Simulation summary

With r2SCAN meta-GGA, we obtain for Cu2Au6Al in P42/mnm, No. 136 a density of states at the Fermi energy including spin-orbit interaction of 0.29 per eV per atom.

With r2SCAN meta-GGA, we obtain for Zr3CBi in Cmcm, No. 63 a density of states at the Fermi energy including spin-orbit interaction of 0.45 per eV per atom.

With r2SCAN meta-GGA, we obtain for Ta5Nb5Ir2 in C2/m, No. 12 a density of states at the Fermi energy including spin-orbit interaction of 0.50 per eV per atom and an E_coh (SOC) of 7.13 eV atom⁻¹.

Calculations on Pt5PbSi in P4/mmm, No. 123 with r2SCAN meta-GGA yield a density of states at the Fermi energy including spin-orbit interaction of 0.17 per eV per atom.

With r2SCAN meta-GGA, we obtain for Hf2As in Pnnm, No. 58 a density of states at the Fermi energy including spin-orbit interaction of 0.52 per eV per atom.

Calculations on Zn2InBi2 in I4/mmm, No. 139 with r2SCAN+rVV10 yield a density of states at the Fermi energy including spin-orbit interaction of 0.36 per eV per atom.

Calculations on HfZrMnFe in F-43m, No. 216 with r2SCAN meta-GGA yield a density of states at the Fermi energy including spin-orbit interaction of 0.99 per eV per atom and an E_coh (SOC) of 4.90 eV atom⁻¹.

With r2SCAN meta-GGA, we obtain for Mg6Ir5In in Cmmm, No. 65 a density of states at the Fermi energy including spin-orbit interaction of 0.31 per eV per atom.